DFT results

Crystal; Symmetry; System; Functional; Remark; Result
low-density amorphous structure of InGaZnO4 at 5.24 grams per cubic centimetre; -; "O atom (neighbours Zn at 1.89 Å (which has 3 O), In at 2.11 Å (5 O), In at 2.17 Å (5 O); 2.7 Å from the defect) at an O vacancy (charge 0; the missing O was bonded to 2 Ga and 1 Zn; nearest metals Ga at 1.4 Å, Ga at 1.6 Å, Zn at 2.2 Å, Ga at 3.3 Å and In at 3.3 Å)"; r²SCAN; "not checked against measurements; a learned potential made the glass; with the core hole its sign may differ"; "initial-state O 1s binding energy relative to the average for oxygen in the defect-free film 0.04 eV; initial-state chemical shift of the O 1s XPS binding energy from the same atom's defect-free value 0.37 eV"
gas-phase dissociation PH(OMe) → PH + OCH3; -; -; ωB97M-V//ωB97X-D3(BJ); not checked against measurements; bond dissociation energy (BDE) at 0 K 3.37 eV
Hf0.5Zr0.5O2:Be (Pca2₁, 9.38% cation-site substitution, 4.69% of O sites vacant for charge balance); -; σ = 0, Zr15Hf14Be3O61 SQS (one configuration), monodomain, direction 1 = longest axis, direction 3 = +P defined from the fluorite structure; HSE; not checked against measurements; "elastic stiffness constant C44 74 GPa; elastic stiffness constant C55 73 GPa; elastic stiffness constant C66 90 GPa"
the gas-phase dissociative ionization e⁻ + RuOCl3 → RuCl3⁺ + O + 2 e⁻; -; -; B2GP-PLYP-D3(BJ)//ωB97X-D3(BJ); not checked against measurements; thermodynamic threshold (T = 0 K) 13.88 eV
monoclinic HfO2; -; defect pair of N substituting for O and a vacant O site (NO–VO), charge +3, on the O site with 3 Hf at 2.04 to 2.14 Å, atom: N with 1 O at 1.53 Å and 3 Hf at 2.15 to 2.33 Å, part of the defect; r2SCAN ΔSCF; such values missed their lab check; "N 1s binding energy minus that of nitrogen substituting for oxygen in charge state -1 3.24 eV; initial-state term of ΔE_B(N 1s) (reference: N on the O site, defect charge -1) 3.09 eV; final-state screening term in ΔE_B(N 1s) relative to N_O(q = -1) 0.15 eV"
layer of adsorbed AlCl on aluminum-terminated RuAl (100); -; slab cell with a surface area of 1.07 nm²; optB88-vdW//rev-vdW-DF2; "not checked against measurements; lies above a mixture of thinner and denser layers in rev-vdW-DF2"; adsorption energy per adsorbate averaged over the adlayer, 1.9 per square nanometre, negative if bound -1.87 eV
interstitial fluorine in amorphous indium gallium zinc oxide (In:Ga:Zn = 5:1:3); -; q = -1, fluoride, d(F–In) = 2.23 Å, 2.27 Å, 2.32 Å; r²SCAN; a learned potential made the glass; "highest defect-mode frequency in the harmonic, fixed-host approximation 347 cm^-1; q_Bader of that F -0.80 e"
Si; -; defect pair of substitutional Al and interstitial C (Al_Si–C_i), charge 0, spin 1/2, about C2v symmetry, nucleus: Si with 3 Si at 2.33 to 2.34 Å and 1 Al at 2.35 Å, 3.51 Å from the atom with the most spin, mean of 2 alike; HSE; the isotropic part lacks core polarization; "isotropic HFCC of ²⁹Si -37.5 MHz; silicon-29 dipolar hyperfine coupling constant (A∥ − A_iso)/2 -5.07 MHz"
fcc Rh Σ3(111)[1-10] symmetric tilt GB (coherent twin) with P solute; -; substitutional at Rh site, 5.33 solute atoms/nm²; PBEsol + Landauer transport; "the same calculation in r2SCAN missed its lab check on pure metals' clean boundaries; may not be converged"; "change in specific resistance relative to the clean grain boundary 0.255 fΩ m²; AR 0.333 fΩ m²; average reflection probability R 42.4 %; Landauer conductance per unit area 1.272 ×10¹⁵ S/m²"
the aqueous equilibrium [Co(C3H4N2)(H2O)5]²⁺ ⇌ [Co(C3H4N2)(OH)(H2O)4]⁺ + H⁺; -; ligand, in any protonation state: imidazole; r2SCAN-D4/SMD//B3LYP-D4 with no outer waters and a literature proton hydration energy; "the same calculation in ωB97M-V/SMD missed its lab check; the method's mean absolute error on like measurements is 4.0 log units"; pK_a at 25 °C 10.0
(0001)-oriented α-Al2O3 with a hydroxylated surface (15.3 bridging OH sites/nm²); -; band of the Mo-F stretch of F bonded to Mo (one mode per cell) at the reacting site after the step O-MoF5* + H2O → O-MoF4(OH)* + HF (earlier: MoF6 binds at O-H and loses F as HF), 1.4 nm² per periodic cell; r2SCAN+rVV10; "such values missed their lab check in r2SCAN+rVV10; the product may have lower forms"; "vibrational frequency in the harmonic approximation 693 cm^-1; harmonic frequency ω of the deuterated analog (D for H) 690 cm^-1"
HfZrO4; Cmmm; Ta on Hf's site; DD-RSH-CAM; this method missed its lab check on levels; "E_ZPL (hole capture, initial charge 0) 5.20 eV; reorganization energy for hole capture by the q = 0 defect 1.18 eV; mean phonon energy E_ph for capture of a hole by the 0 charge state 81 meV; Huang–Rhys factor (lower bound) for hole capture in the 0 charge state 14.6; classical barrier ΔE_b for non-radiative hole capture in the 0 charge state 3.42 eV; PL peak position for radiative hole capture by the 0 charge state 4.02 eV"
cuprite Cu2O; -; interstitial Ru (Ru_i); r²SCAN; -; net atomic charge of Ru from Bader analysis, defect charge state -1 0.11 e
bixbyite In2O3; -; Ir substituting for In (IrIn), minimum-energy configuration at every charge state; HSE; not checked against measurements; "relaxation volume of the defect with charge 0 -5.7 Å3; biaxial strain coefficient of the formation energy, (001) plane, tensile strain positive, charge state q = 0 62 meV/%; lowest slope of formation energy vs. tensile strain among defect orientations, uniaxial stress along [110], charge 0 11 meV/%; strain derivative of the defect formation energy for uniaxial stress along [110] (tensile strain positive), charge state 0, maximum over defect orientations 31 meV/%"
Mo(C6H6)(NH2)* → Mo(NH2)* + C6H6* on the Mo/N-terminated β-Mo2N(001) surface; -; -; RPBE//rev-vdW-DF2; this method puts whole depositions too far uphill; reaction energy relative to isolated adsorbed species, without coadsorbate interactions 0.19 eV
the reaction tmeda* + O* → CH3N(CH3)CH2CHN(CH3)CH3* + OH* on Ni(111); -; tmeda: tetramethylethylenediamine; rev-vdW-DF2; -; "TS C···H distance (bond cleavage) 1.45 Å; H-O bond length in the transition state (forming bond) 1.23 Å; ν‡ (magnitude of the imaginary frequency, fixed slab) 1404 cm^-1; Bader charge on the adsorbate in the transition state (net) -0.78 e; ZPE correction to the forward barrier -0.16 eV"
the gas-phase ion-pair formation e⁻ + WBr3 → WBr2⁺ + Br⁻ + e⁻; -; -; CCSD(T)//ωB97X-D3(BJ); not checked against measurements; thermodynamic threshold (T = 0 K) 8.31 eV
scission of surface-bound Co(CO)(NO) into surface-bound Co(CO) and NO on the Co/Si termination of CoSi(100); -; -; RPBE//rev-vdW-DF2; an earlier saddle may be higher; intrinsic activation energy of the surface step, from the adsorbed reactant 0.76 eV
zinc-blende SiC (3C, F-43m) containing 4.5×10²⁰ Al atoms/cm³ in place of 0.926% of the C atoms; -; periodic dopants in the neutral charge state, lattice vectors of the r2SCAN-relaxed undoped host, spin-orbit effects omitted; r²SCAN; not checked against measurements; "energy shift on doping of the lowest component of the split valence band maximum in the majority-spin channel -0.072 eV; share of the majority-spin VBM spectral weight carried by the lowest split level 87 %; majority-spin VB edge shift (doped − undoped), second-lowest split level 0.924 eV; majority-spin spectral weight of the second-lowest level of the split valence band edge 9 %"
gaseous WCl3(OH)⁺; -; doublet, cation of: trichloro(hydroxo)tungsten; ωB97X-D3(BJ); -; "W–Cl interatomic distance (central atom to ligand) 2.187 Å; W–O interatomic distance 1.804 Å; smallest chlorine–tungsten–chlorine angle 105 degrees; largest Cl–W–Cl bond angle 114 degrees; smallest ∠(Cl–W–O) 105 degrees; widest Cl–W–O angle 124 degrees"
α-cristobalite SiO2(101) with 4.9 single silanols per nm²; -; "C atom (in a molecule with no bond to the surface; bonded to 3 H and C; one of 2 alike) of intact adsorbed SiMe3(NEt2), coverage 0.61 per nm²"; HSE06 ΔSCF on r2SCAN+rVV10 geometries; not checked against measurements; core-level C 1s binding-energy shift (relative to C bonded to 3 H and C in gaseous SiMe3(NEt2)) -0.01 eV
the gas-phase oxidative addition Co(CO)3 + NH3 → CoH(NH2)(CO)3; -; -; ωB97M-V//ωB97X-D3(BJ); this method missed its lab check on activation energies; activation enthalpy at 298 K relative to the separated reactants on the doublet surface 91.3 kJ mol⁻¹
amorphous In-Ga-O with In:Ga = 3:1; -; "O atom (bonded to 3 In and 1 Ga; 2.93 Å from the defect) at an O vacancy (charge 0; the missing O was bonded to 2 In and 2 Ga; nearest metals Ga at 1.8 Å, In at 1.9 Å, Ga at 2.2 Å, In at 2.7 Å and Ga at 3.3 Å)"; r²SCAN; "such values missed their lab check; a learned potential made the glass; it may ionize in a larger cell; the sign means little, as η is near 1"; "¹⁷O NMR quadrupolar coupling parameter C_Q -4.08 MHz; electric field gradient asymmetry parameter 0.90"
YAG (Y3Al5O12); -; Ta substituting for Al (TaAl), Wyckoff 16a site, 6-fold coordinated by O, mean neighbour distance 1.92 Å; DD-RSH-CAM; "the carriers may be the host's own; a charge may not be stable"; minimum stable charge state -2 e
polar Pca2₁ Hf0.5Zr0.5O2 with cation-site La and anion-site F fractions of 3.12% and 1.56% respectively; -; relaxed lattice parameters and positions (zero stress), one Zr16Hf15LaO63F SQS, no configurational averaging; r2SCAN+rVV10; -; "cell volume normalised by the number of cation sites 33.92 Å3; ⟨δ_polar⟩ of the anions from fluorite sites 0.284 Å"
gas-phase dissociation RuMe(CO)2 → Ru(CO)2 + CH3; -; -; ωB97M-V//ωB97X-D3(BJ); not checked against measurements; bond dissociation energy (BDE) at 0 K 2.30 eV
ZrN; Fm-3m, no. 225; self-supporting film (orientation (100), thickness 0.92 nm), d = 4 ML, current parallel to [001], T = 300 K; r²SCAN; not checked against measurements; "G_ball/W 11.2 G₀/nm; Sharvin conductance per unit area 0.947 ×10¹⁵ S/m²; ballistic conductance per unit area relative to bulk 0.902; bulk-normalized conductivity (CRTA, same τ as bulk) 0.767"
otherwise H-covered 4H-SiC(000-1) with bilayer steps; -; "reaction SiHCl(g) → SiHCl* (addition to dangling bonds; one Si atom bonds to the bare site) at a bare Si atom at a step's edge, a neighbouring Si bears H, 2.62 nm² cell"; rev-vdW-DF2//r2SCAN+rVV10; not checked against measurements; energy of reaction, from isolated reactants to product -2.12 eV
TaF4 on N-terminated ε-TaN(10-11); -; -; rev-vdW-DF2; -; "change in zero-point energy upon adsorption 0.04 eV; net atoms-in-molecules (AIM) charge of the adsorbate -0.80 e; work function shift on adsorption at 1 adsorbate per 1.12 nm² 0.29 eV; maximum harmonic vibrational wavenumber of the adsorbate 625 cm^-1"
gaseous YCl3(NHMe2); -; name: trichloro(dimethylamine)yttrium; binary-encounter-Bethe (BEB) theory on Hartree-Fock orbitals with an ωB97M-V threshold; "not checked against measurements; Hartree-Fock's electronic state may differ from DFT's"; "maximum total electron-impact ionization cross section 20.5 Å²; energy of the electron-impact ionisation cross-section maximum 74 eV"
Hf(OMe)4 adsorbed on Co(0001), with a full layer of H in fcc hollows; -; adsorbed as the whole molecule, 1.19 per square nanometre; r2SCAN+rVV10; -; "net QTAIM charge of the adsorbate -0.02 e; change in surface work function due to the adsorbate -0.79 eV; unsigned net spin moment of the adsorbate by Hirshfeld population analysis 0.00 Bohr magnetons"
bare (010) surface of NiSi (space group Pnma, b < a and b < c); -; Br atom (bonded to Si, and to Ni of the surface) of intact adsorbed SiBr4, surface coverage 0.89 nm⁻²; r2SCAN ΔSCF on r2SCAN+rVV10 geometries; "not checked against measurements; the thin slab distorts; the surface is metastable, as it has a lower form; at best metastable, as a reacted form is lower"; "Br 3d5/2 BE shift (after adding the work function of the surface without adsorbates, reference: Br attached to Si in SiBr4 vapor) -1.29 eV; initial-state contribution to the Br 3d5/2 core-level shift relative to Br bonded to Si in gas-phase SiBr4, with the work function of the adsorbate-free surface added 1.06 eV; final-state contribution to the Br 3d5/2 core-level shift relative to Br bonded to Si in gas-phase SiBr4, with the work function of the adsorbate-free surface added -2.35 eV"